formula & space group & system & theory & result \\
\hline
MoIr₂O₇ & P2₁/c & - & r²SCAN+rVV10 & density 8.89 g/cm3; energy above the convex hull of competing phases 28 meV/atom; energy of cohesion 5.51 eV/atom; total DOS at the Fermi energy 0.32 per eV per atom \\
Hf₂Se₅ & C2/m & - & r²SCAN+rVV10 & total magnetic moment per atom 0.0 μB per atom \\
ordered Sn₀.₁₂₅Ge₀.₈₇₅P₂ & Pm & - & r2SCAN & modulus of rigidity (G) 15 GPa; Young's modulus of elasticity 36 GPa \\
CuBa₄N₃ & P6̄m2 & - & r2SCAN & volume per atom 27 A^3/atom \\
Mn₂CoLiS₄ & I4̄2m & (1 0 3) face & r2SCAN & surface energy σ 0.7 J/m^2 \\
Ir₂SnO₇ & P2₁/c & - & r²SCAN+rVV10 & density 9.33 g/cm3; energy above the convex hull of competing phases 62 meV/atom; energy of cohesion 4.98 eV/atom; total DOS at the Fermi energy 0.26 per eV per atom \\
In₅RuTcMg₃ & Cmcm & no spin & r2SCAN & calculated band-gap energy 0.0 eV \\
Sn₂Mo₃Ti & P3m1 & - & r2SCAN & total magnetic moment per atom 0.0 μB per atom \\